PBEsol predicts that the (311) surface of Ni3In in Pm-3m (4.4 Å film) has a density of states within about 0.2 eV of the Fermi level of 1.328 states/eV per atom, a spin polarisation near the Fermi level of -47.11 % and a largest spin moment on one atom of 0.522 μB.
PET-OMat-S+D3(BJ) (machine-learned potential) gives Se substituting for I (site 3 of 4) in HgI2Cl in P1 (1 in 16) a substitution energy of 1.33 eV.
r2SCAN gives Cd$_{3}$Hg$_{2}$Se$_{5}$ in Imm2 a formation energy of -0.54 eV per atom.
optB88-vdW predicts that the (11-20) surface of FePt2Ni2 in R3m (9.3 Å film) has a work function of 4.55 eV.
HSE06 gives Cl$_{2}$CrI in Cmcm (remark: not the ground state) a net magnetic moment of 0.75 μB per atom.
rVV10 gives In substituting for Mg (12-fold site) in Mg2Rh in P-62m (1 in 18) (remark: doubtful: it includes the strain energy of another functional's geometry) a substitution energy of 0.14 eV.
MACE-MPA-0 (machine-learned potential) predicts that Co$_{3}$Cu in R-3m has a lowest optical phonon at the zone centre (negative if imaginary) of 93.56 cm⁻¹.
PBEsol gives Se substituting for O ($\mathrm{Se_{O}}$) (site 2 of 3) in strontium orthostannate in P4$_{2}$/ncm (on 1 of 16 sublattice sites) a substitution energy of 4.71 eV.
MACE-MPA-0 (machine-learned potential) predicts that AgCo in P-3m1 (remark: without LO-TO splitting) has a highest zone-center phonon frequency of 228 cm⁻¹.
r2SCAN predicts that the (010) Mo$_{2}$Nb$_{3}$Ru surface in Cmmm (20.2 Å thick film) has a mean distance to the nearest neighbour of 2.723 Å, a distance between the film's outermost nuclei of 18.03 Å and a shortest distance between two atoms of 2.621 Å.
HSE06 predicts that the (100) caesium calcium bromide surface in Cmcm (8.6 Å thick film) has a surface energy of 0.26 J/m².
DD-r²SCANH predicts that AcILa$_{2}$O$_{4}$ in P4/mmm has a theoretical band gap of 4.71 eV.
PBEsol gives the (110) surface of Rb2ReBr6 in Fm-3m (11.1 Å film) (remark: not the ground state) an electron affinity of 4.77 eV.
PBEsol predicts that BaSn$_{2}$Te$_{3}$ in Pmc2$_{1}$ has an elastic Debye temperature of 170.6 K.
r2SCAN gives Cd substituting for Ga ($\mathrm{Cd_{Ga}}$) in Cr$_{3}$GaN in R-3m (on 1 of 7 sublattice sites) a density of states within about 0.4 eV of the Fermi level of 0.940 states/eV per atom.
HSE06+D3(BJ) predicts that P substituting for S ($\mathrm{P_{S}}$) in MoSSe$_{3}$W in Pmm2 (on 1 of 8 sublattice sites) (remark: doubtful: the k-mesh, or the interpolation on it, may be too coarse) has a theoretical widest gap near the Fermi level of 0.885 eV, a net spin moment of the cell of 1 μB and a largest spin moment on one atom of 0.128 μB.